We ran DFT-r2SCAN on SbAlTe3(1 0 0) surface (P-1, triclinic) (8.1 Å film) and found that its mean distance to the nearest neighbour is 2.676 Å, its distance between the film's outermost nuclei is 6.629 Å and its shortest distance between two atoms is 2.563 Å.
We ran DFT-r2SCAN on Zn2Fe(0 0 1) surface (Cmcm, orthorhombic) (4.2 Å film) and found that its mean distance to the nearest neighbour is 2.545 Å, its distance between the film's outermost nuclei is 2.554 Å and its shortest distance between two atoms is 2.392 Å.
When a two-dimensional (2D) nanosheet of HgTeCl (P-1, triclinic) (2 layers) is calculated with r2SCAN+D3(BJ), the mean distance to the nearest neighbour is 2.626 Å, the height between the outermost atoms is 8.984 Å and the mean spacing of the layers is 5.739 Å.
When Bi3AsSe3(0 1 0) surface (P2_1/m, monoclinic) (6.3 Å film) is calculated with DFT-r2SCAN, the mean distance to the nearest neighbour is 2.728 Å, the distance between the film's outermost nuclei is 4.095 Å and the shortest distance between two atoms is 2.515 Å.